Simulation summary

Within PBEsol on r²SCAN+rVV10 geometries, an isolated HfO2(111) slab of 8 cation planes constructed from the rhombohedral R3 phase (indexed to lattice parameters 5.1, 5.1 and 5.1 Å, clean slab, sides designated by its bulk-truncated polarization) (remark: not checked against measurements) is found to have an energy of the uncleaved crystal above the bulk monoclinic phase (space group P21/c) of 192.5 meV per cation.
Within r²SCAN+rVV10, a freestanding (111)-oriented film of cubic ZrO2 (P-43m, 8 cation layers thick) (clean surface, symmetry-constrained) (remark: not checked against measurements) is found to have an energy of the uncleaved crystal above the bulk monoclinic phase (space group P21/c) of 88.4 meV per cation.